formula  symmetry  theory  remark  energy difference ΔE with respect to the Fmmm ordered configuration [meV atom⁻¹]
monoclinic Cs2Ca2H2Cl3F  No. 12  r²SCAN  -  -2.417
monoclinic intermetallic W2Ru2Cu3Ni  No. 8  vdW-DF2  doubtful: it includes the strain energy of another functional's geometry  -2.696
monoclinic copper silver oxide (Cu3AgO4)  No. 3  HSE  doubtful: it includes the strain energy of another functional's geometry  42.43
tetragonal K2TeI2Br2  No. 136  WC  doubtful: it includes the strain energy of another functional's geometry  11.36